Calculated properties

At the PW91 level, Al5GaN6 (10-10) [P31m, no. 157] (14.1 Å thick) shows an electron affinity of 2.90 eV. According to SCAN, a 2D sheet of I-copper tungsten sulfide (3L) has an electron affinity of 4.28 eV. According to PBE, Rb2PtC2 (11-20) [P-3m1, no. 164] (5.5 Å thick) has an electron affinity of 0.67 eV. At the PBEsol level, the (10-10) surface plane of hafnium carbide (HfC) [P63mc, no. 186] (9.8 Å thick) shows an electron affinity of 3.39 eV. At the HSE06 level, a 2D sheet of tungsten disulfide (WS2) shows an electron affinity of 3.61 eV. According to PBEsol, the (010) surface plane of calcium magnesium silicide (CaMgSi) [Pnma, no. 62] (6.6 Å thick) has an electron affinity of 3.67 eV. At the PBE+rVV10L level, the (11-20) surface of hexagonal-diamond Ge [P63/mmc] (6.0 Å film, hydrogen-capped) shows an electron affinity of 3.06 eV. At the r²SCAN+D4 level, a 2D sheet of Sb3GaSe4Te2 [Cm, no. 8] (2L) (remark: doubtful) shows an electron affinity of 4.26 eV.